According to PBEsol, randomly placed Cl atoms on N sites in ZrN [Fm-3m] (12.0 per 100 lattice sites, or 24% of the N sites) has a d_min(Cl–Cl) of 2.86 Å, a smallest separation between any chlorine atom and its nearest nitrogen neighbour of 3.02 Å, a smallest separation between any chlorine atom and its nearest zirconium neighbour of 2.38 Å, a d_min(N–N) of 3.04 Å, a smallest separation between any nitrogen atom and its nearest zirconium neighbour of 2.07 Å and a d_min(Zr–Zr) of 2.75 Å.
According to PBEsol, randomly placed Cl atoms on Ru sites in ruthenium monoaluminide [Pm-3m, #221] (2.8 defects per 100 lattice sites, i.e. 6% of the Ru sublattice) has a d_min(Cl–Cl) of 2.97 Å, a smallest separation between any chlorine atom and its nearest ruthenium neighbour of 2.49 Å, a smallest separation between any chlorine atom and its nearest aluminum neighbour of 2.33 Å, a d_min(Ru–Ru) of 2.85 Å, a smallest separation between any ruthenium atom and its nearest aluminum neighbour of 2.38 Å and a d_min(Al–Al) of 2.72 Å.